First-principles data

## first transition state in the aqueous cleavage of the Si-N bond of Si(NHSiH3)2(OH)-NHSiH3 (a cluster model of silicon nitride) by NH2OH (by its O), 3 further explicit waters, etchant at 1 mol/L, associative path; at this point: Si-O forms
ωB97M-V/SMD//B3LYP-D4 results
Si-N WBO (bond to leaving group): 0.72
partial charge on the central Si from IAO population analysis: 1.75 e
IAO charge on the leaving N: -1.18 e
Wiberg bond order of the Si–O bond being formed: 0.17